Computed values

rev-vdW-DF2 gives a sheet of As4 S3 Te3 (Cm, No. 8) (2L) a ⟨d$_{NN}$⟩ of 2.557 angstrom, a distance between the outermost atomic planes of 16.52 angstrom and an avg. interlayer spacing of 9.578 angstrom.

PBEsol gives the (110) surface of MgAg2TeSe4 (Imma) (8.3 Å film) a ⟨d$_{NN}$⟩ of 2.686 angstrom, a slab thickness d between the centres of the outermost atoms of 5.622 angstrom and a minimum atomic pair distance r$_{min}$ of 2.594 angstrom.

r2SCAN gives Nb3 Ta10(0 1 0) (P$\bar{1}$, No. 2) (10.8 Å thick film) a ⟨d$_{NN}$⟩ of 2.714 angstrom, a slab thickness d between the centres of the outermost atoms of 9.788 angstrom and a minimum atomic pair distance r$_{min}$ of 2.547 angstrom.

r2SCAN gives Cd3 Ni1(1 1 1) (Pm$\bar{3}$m, No. 221) (4.7 Å thick film) a ⟨d$_{NN}$⟩ of 2.704 angstrom, a slab thickness d between the centres of the outermost atoms of 2.702 angstrom and a minimum atomic pair distance r$_{min}$ of 2.704 angstrom.

HSE06 gives the (11-20) surface of CsLiTiF6 (P312) (5.3 Å film) a ⟨d$_{NN}$⟩ of 1.970 angstrom, a slab thickness d between the centres of the outermost atoms of 6.153 angstrom and a minimum atomic pair distance r$_{min}$ of 1.772 angstrom.

r2SCAN gives Hf1 Zn1 Zr4(1 0 1) (P4/mmm, No. 123) (12.2 Å thick film) a ⟨d$_{NN}$⟩ of 2.999 angstrom, a slab thickness d between the centres of the outermost atoms of 11.15 angstrom and a minimum atomic pair distance r$_{min}$ of 2.889 angstrom.

r2SCAN+D3(BJ) predicts that a sheet of Se1 Te1 W1 (C2/m, No. 12) (1 monolayer) has a ⟨d$_{NN}$⟩ of 2.615 angstrom, a distance between the outermost atomic planes of 3.738 angstrom, a lattice parameter a of 3.358 angstrom and a b-axis lattice constant of 6.221 angstrom.

r2SCAN predicts that Al4 Co3 Cu1(1 1 0) (P4/mmm, No. 123) (8.0 Å thick film) has a ⟨d$_{NN}$⟩ of 2.423 angstrom, a slab thickness d between the centres of the outermost atoms of 6.164 angstrom and a minimum atomic pair distance r$_{min}$ of 2.360 angstrom.

r2SCAN predicts that O4 Sc4 Se4 Ti1(1 0 0) (C2/m, No. 12) (13.1 Å thick film) has a ⟨d$_{NN}$⟩ of 2.222 angstrom, a slab thickness d between the centres of the outermost atoms of 11.91 angstrom and a minimum atomic pair distance r$_{min}$ of 1.861 angstrom.

r2SCAN predicts that Ba1 P1 Ru1(1 0 0) (P4/nmm, No. 129) (6.0 Å thick film) has a ⟨d$_{NN}$⟩ of 2.580 angstrom, a slab thickness d between the centres of the outermost atoms of 4.829 angstrom and a minimum atomic pair distance r$_{min}$ of 2.278 angstrom.

r2SCAN gives Cl2 Co2 O4 Sr3(1 0 1) (I4/mmm, No. 139) (7.6 Å thick film) a ⟨d$_{NN}$⟩ of 2.282 angstrom, a slab thickness d between the centres of the outermost atoms of 7.425 angstrom and a minimum atomic pair distance r$_{min}$ of 1.914 angstrom.

PBEsol gives Co2 Ni1 Pd1(11$\bar{2}$0) (P$\bar{6}$m2, No. 187) (3.8 Å thick film) a ⟨d$_{NN}$⟩ of 2.357 angstrom, a slab thickness d between the centres of the outermost atoms of 2.826 angstrom and a minimum atomic pair distance r$_{min}$ of 2.189 angstrom.

HSE06 gives Al4 As1 Ga1 P4(0 1 0) (Cm, No. 8) (3.9 Å thick film) a ⟨d$_{NN}$⟩ of 2.296 angstrom, a slab thickness d between the centres of the outermost atoms of 2.640 angstrom and a minimum atomic pair distance r$_{min}$ of 2.279 angstrom.

r2SCAN gives Ti1 Zn6 Zr5(0 1 0) (Cmmm, No. 65) (6.9 Å thick film) a ⟨d$_{NN}$⟩ of 2.792 angstrom, a slab thickness d between the centres of the outermost atoms of 4.776 angstrom and a minimum atomic pair distance r$_{min}$ of 2.760 angstrom.

r2SCAN gives N1 Ta1 W1(11$\bar{2}$0) (P3m1, No. 156) (4.6 Å thick film) a ⟨d$_{NN}$⟩ of 2.050 angstrom, a slab thickness d between the centres of the outermost atoms of 3.100 angstrom and a minimum atomic pair distance r$_{min}$ of 2.013 angstrom.

r2SCAN gives As1 Ta1 Te1(0 0 1) (Immm, No. 71) (12.9 Å thick film) a ⟨d$_{NN}$⟩ of 2.763 angstrom, a slab thickness d between the centres of the outermost atoms of 11.88 angstrom and a minimum atomic pair distance r$_{min}$ of 2.640 angstrom.

PBEsol predicts that the (100) surface of FePd2Ni5 (I4/mmm) (7.3 Å film) has a ⟨d$_{NN}$⟩ of 2.418 angstrom, a slab thickness d between the centres of the outermost atoms of 5.782 angstrom and a minimum atomic pair distance r$_{min}$ of 2.350 angstrom.

r2SCAN gives Al2 Cr1(0 0 1) (I4$_{1}$/amd, No. 141) (5.8 Å thick film) a ⟨d$_{NN}$⟩ of 2.713 angstrom, a slab thickness d between the centres of the outermost atoms of 4.149 angstrom and a minimum atomic pair distance r$_{min}$ of 2.707 angstrom.

HSE06 predicts that Cl1 I2 Li3(1 0 0) (Imm2, No. 44) (4.3 Å thick film) has a ⟨d$_{NN}$⟩ of 2.397 angstrom, a slab thickness d between the centres of the outermost atoms of 3.030 angstrom and a minimum atomic pair distance r$_{min}$ of 2.255 angstrom.

r2SCAN predicts that Cu2 F6 La1(0 1 0) (C2/m, No. 12) (8.1 Å thick film) has a ⟨d$_{NN}$⟩ of 1.973 angstrom, a slab thickness d between the centres of the outermost atoms of 7.080 angstrom and a minimum atomic pair distance r$_{min}$ of 1.870 angstrom.

r2SCAN gives the (101) surface of WMo9 (P4/mmm) (9.2 Å film) a ⟨d$_{NN}$⟩ of 2.609 angstrom, a slab thickness d between the centres of the outermost atoms of 8.262 angstrom and a minimum atomic pair distance r$_{min}$ of 2.523 angstrom.

PBEsol gives a (001) film of SrNi2In2 (about 10 Å thick (on the ordered crystal's own axes), with Tl for the outermost In) a ⟨d$_{NN}$⟩ of 2.584 angstrom, a distance between the outermost atomic planes of 9.024 angstrom and a substituent–host nearest-neighbor distance in the film of 2.604 angstrom.

HSE06 gives Al1 As1 In1 P1(0 1 0) (Cm, No. 8) (4.1 Å thick film) a ⟨d$_{NN}$⟩ of 2.380 angstrom, a slab thickness d between the centres of the outermost atoms of 2.922 angstrom and a minimum atomic pair distance r$_{min}$ of 2.285 angstrom.

r2SCAN+D3(BJ) gives a sheet of Cr1 I1 Te2 (C2/m, No. 12) (2L) a ⟨d$_{NN}$⟩ of 2.743 angstrom, a distance between the outermost atomic planes of 12.17 angstrom and an avg. interlayer spacing of 6.730 angstrom.

r2SCAN predicts that In3 La3 Pt2 Rh1(10$\bar{1}$0) (P$\bar{6}$2m, No. 189) (19.9 Å thick film) has a ⟨d$_{NN}$⟩ of 2.889 angstrom, a slab thickness d between the centres of the outermost atoms of 18.48 angstrom and a minimum atomic pair distance r$_{min}$ of 2.751 angstrom.

HSE06 predicts that the (001) surface of cubic CaZrF6 (Fm-3m) (12.8 Å film) has a ⟨d$_{NN}$⟩ of 2.030 angstrom, a slab thickness d between the centres of the outermost atoms of 12.53 angstrom and a minimum atomic pair distance r$_{min}$ of 1.914 angstrom.

r2SCAN predicts that Al4 Ir5 W1(1 1 0) (P4/mmm, No. 123) (4.1 Å thick film) has a ⟨d$_{NN}$⟩ of 2.559 angstrom, a slab thickness d between the centres of the outermost atoms of 2.264 angstrom and a minimum atomic pair distance r$_{min}$ of 2.554 angstrom.

r2SCAN predicts that Pd3 W1(1 0 0) (Pmmn, No. 59) (6.8 Å thick film) has a ⟨d$_{NN}$⟩ of 2.661 angstrom, a slab thickness d between the centres of the outermost atoms of 4.558 angstrom and a minimum atomic pair distance r$_{min}$ of 2.580 angstrom.

HSE06 predicts that the (110) surface of Ba3ZnN2O (P4/mmm) (14.4 Å film) has a ⟨d$_{NN}$⟩ of 2.265 angstrom, a slab thickness d between the centres of the outermost atoms of 11.65 angstrom and a minimum atomic pair distance r$_{min}$ of 1.827 angstrom.

PBEsol gives a (100) film of Mo2 V5 (film thickness ~9 Å, {332}-oriented with respect to the parent cubic axes, Nb in place of the outermost V) a ⟨d$_{NN}$⟩ of 2.535 angstrom, a distance between the outermost atomic planes of 8.136 angstrom and a substituent–host nearest-neighbor distance in the film of 2.542 angstrom.

HSE06 predicts that Ag2 Au1 F6 Ga1(0 1 0) (C2/m, No. 12) (8.5 Å thick film) has a ⟨d$_{NN}$⟩ of 1.990 angstrom, a slab thickness d between the centres of the outermost atoms of 7.081 angstrom and a minimum atomic pair distance r$_{min}$ of 1.860 angstrom.

r2SCAN gives Au2 Cu3 In1(10$\bar{1}$0) (P$\bar{6}$2m, No. 189) (17.0 Å thick film) a ⟨d$_{NN}$⟩ of 2.572 angstrom, a slab thickness d between the centres of the outermost atoms of 16.46 angstrom and a minimum atomic pair distance r$_{min}$ of 2.468 angstrom.